Simulation summary

PbZn2(BO3)2 in Pccn was studied in hybrid DFT (HSE06), where its calculated bandgap energy equals 5.1 eV.